Simulation summary

rVV10 predicts that a substitutional Ru impurity at the Fe site (Ru$_\text{Fe}$) (10-fold site) in Fe$_2$Te (P$\bar{3}$m1, trigonal) (1 of 16 replaced) has a density of states within about 0.4 eV of the Fermi energy of 0.905 states/eV per atom, a spin polarization near the Fermi level of -18.57 %, a net spin magnetization integrated over the cell of 27.32 μB and a maximum spin magnetic moment on a single atom of 2.313 μB. r2SCAN+rVV10 predicts that Pt substituting for Co in C15 TiCo2 (Fd-3m) (1 in 16) has a density of states within about 0.4 eV of the Fermi energy of 1.316 states/eV per atom.